DFT results

crystal & space group & system & method & remark & result \\
\hline
Ge2N2O & Cmc21, no. 36 & +1.6% biaxial strain in the (001) plane, other dimensions held & r²SCAN & - & E_strained − E_unstrained 4.914 meV per atom; mean biaxial stress (tension positive) 3.583 GPa \\
Cd2Ge2AsP3 & C2, no. 5 & -1% uniaxial strain along [100] & r2SCAN+rVV10 & - & E_strained − E_unstrained 0.549 meV per atom; uniaxial normal stress (compression negative) -0.762 GPa \\
CoIr3Sb4Te4 & R3, no. 146 & -1.2% biaxial strain in the (0001) plane & GGA-PBEsol & - & E_strained − E_unstrained 4.958 meV per atom; mean biaxial stress (tension positive) -3.178 GPa \\
Ge3Si & Pmma & +3% biaxial strain in the (010) plane, other dimensions held & rVV10 & - & E_strained − E_unstrained 17.39 meV per atom; mean biaxial stress (tension positive) 3.908 GPa \\
hcp Ni & P63/mmc & +3% shear strain between [1-100] and [11-20] & CHGNet 0.3.0 (machine-learned potential) & - & E_strained − E_unstrained 2.316 meV per atom; shear component of the stress tensor 2.252 GPa \\
In5AlAs2Sb4 & P3m1, no. 156 & +2% biaxial strain in the (0001) plane, other dimensions held & MACE-MPA-0 (machine-learned potential) & - & E_strained − E_unstrained 8.200 meV per atom; mean biaxial stress (tension positive) 1.924 GPa \\
In2Al2SbAs3 & P-4m2, no. 115 & -0.75% uniaxial strain along [001] & vdW-DF3-opt2 & - & E_strained − E_unstrained 0.253 meV per atom; uniaxial normal stress (compression negative) -0.362 GPa \\
CsRbNaAlH6 & F-43m & +1% biaxial strain in the (001) plane & GGA-PBEsol & - & E_strained − E_unstrained 0.441 meV per atom; mean biaxial stress (tension positive) 0.479 GPa \\
Hg3ZnSeTe3 & Pmm2, no. 25 & +2.4% biaxial strain in the (001) plane & Stillinger-Weber (force field) & - & E_strained − E_unstrained 6.277 meV per atom; mean biaxial stress (tension positive) 1.334 GPa \\
orthorhombic perovskite BiInO3 & Pna21, no. 33 & +2.4% biaxial strain in the (001) plane & SevenNet-l3i5 (machine-learned potential) & - & E_strained − E_unstrained 9.058 meV per atom; mean biaxial stress (tension positive) 4.136 GPa \\
CdInPSe & R3m, no. 160 & -3% uniaxial strain along [0001] & PET-OMAD-S (machine-learned potential) & - & E_strained − E_unstrained 6.301 meV per atom; uniaxial normal stress (compression negative) -2.492 GPa \\
Cu3PS4 & Pmn21, no. 31 & -0.8% biaxial strain in the (001) plane & PET-MAD-S 1.6 (machine-learned potential) & - & E_strained − E_unstrained 1.254 meV per atom; mean biaxial stress (tension positive) -1.419 GPa \\
ZrS3 & P21/m, no. 11 & +3% uniaxial strain along [010], other dimensions held & rVV10 & - & E_strained − E_unstrained 8.213 meV per atom; uniaxial normal stress (compression negative) 3.983 GPa \\
Cs2AuCl & Cmcm, no. 63 & +2.4% biaxial strain in the (001) plane, other dimensions held & GGA-PBEsol & - & E_strained − E_unstrained 4.012 meV per atom; mean biaxial stress (tension positive) 0.633 GPa \\
InGaY2N4 & R3m, no. 160 & +2.4% uniaxial strain along [11-20] & r²SCAN & - & E_strained − E_unstrained 3.266 meV per atom; uniaxial normal stress (compression negative) 2.659 GPa \\
Ru2Ge3 & P-4c2 & +3% biaxial strain in the (001) plane, other dimensions held & GGA-PBEsol & - & E_strained − E_unstrained 34.96 meV per atom; mean biaxial stress (tension positive) 11.55 GPa \\
BaZnO2 & Cmcm, no. 63 & +3% biaxial strain in the (010) plane, other dimensions held & GGA-PBEsol & - & E_strained − E_unstrained 17.05 meV per atom; mean biaxial stress (tension positive) 5.895 GPa \\
LaIBr2 & Cmc21 & -1% uniaxial strain along [100] & r2SCAN+D3(BJ) & - & E_strained − E_unstrained 0.529 meV per atom; uniaxial normal stress (compression negative) -0.490 GPa \\
LaYV2O8 & I-4, no. 82 & -3% biaxial strain in the (100) plane & r²SCAN & - & E_strained − E_unstrained 14.26 meV per atom; mean biaxial stress (tension positive) -6.139 GPa \\
CdHg2Zn2Se5 & I-4m2, no. 119 & +1% biaxial strain in the (001) plane & Stillinger-Weber (force field) & - & E_strained − E_unstrained 1.366 meV per atom; mean biaxial stress (tension positive) 0.845 GPa \\
Mg2Si & Fm-3m, no. 225 & -1% biaxial strain in the (111) plane & r²SCAN & - & E_strained − E_unstrained 1.926 meV per atom; mean biaxial stress (tension positive) -1.488 GPa \\
MgCdSTe & Pmm2, no. 25 & -1.5% biaxial strain in the (001) plane & PET-MAD-S 1.6+D3(BJ) (machine-learned potential) & - & E_strained − E_unstrained 1.784 meV per atom; mean biaxial stress (tension positive) -0.701 GPa \\
Au4H4SeS3 & Cm, no. 8 & -2.4% biaxial strain in the (100) plane, other dimensions held & r2SCAN+D3(BJ)-ATM & - & E_strained − E_unstrained 3.468 meV per atom; mean biaxial stress (tension positive) -1.325 GPa \\
AgCuHgGeSe4 & I-4, no. 82 & -0.5% biaxial strain in the (100) plane & DFT-LDA & - & E_strained − E_unstrained 0.124 meV per atom; mean biaxial stress (tension positive) -0.183 GPa \\
InAlP2 & P-4m2, no. 115 & -1.5% biaxial strain in the (100) plane & DFT-LDA & - & E_strained − E_unstrained 4.910 meV per atom; mean biaxial stress (tension positive) -2.366 GPa \\
VNi & P21/m & +1.6% uniaxial strain along [010], other dimensions held & MEAM (force field) & - & E_strained − E_unstrained 3.328 meV per atom; uniaxial normal stress (compression negative) 5.260 GPa \\
BeCd2ZnTe4 & R3m, no. 160 & +3% biaxial strain in the (0001) plane & MS0 & - & E_strained − E_unstrained 13.83 meV per atom; mean biaxial stress (tension positive) 2.367 GPa \\
SrPb2O2I2 & C2/m, no. 12 & +3% biaxial strain in the (001) plane & optB88-vdW & - & E_strained − E_unstrained 9.536 meV per atom; mean biaxial stress (tension positive) 1.641 GPa \\
SrRu2O6 & P-31m & +1.6% biaxial strain in the (10-10) plane, other dimensions held & HSE & doubtful: the cell isn't fully relaxed & E_strained − E_unstrained 4.115 meV per atom; mean biaxial stress (tension positive) 3.177 GPa \\
InN & F-43m & +1.2% biaxial strain in the (001) plane & vdW-DF3-opt1 & - & E_strained − E_unstrained 1.574 meV per atom; mean biaxial stress (tension positive) 1.460 GPa \\
MgZn3O4 & P-43m, no. 215 & -4.5% uniaxial strain along [001], other dimensions held & MACE-MPA-0 (machine-learned potential) & - & E_strained − E_unstrained 12.14 meV per atom; uniaxial normal stress (compression negative) -6.981 GPa \\
MgHfN2 & R-3m, no. 166 & -1.5% uniaxial strain along [0001], other dimensions held & DFT-LDA & - & E_strained − E_unstrained 2.943 meV per atom; uniaxial normal stress (compression negative) -5.856 GPa \\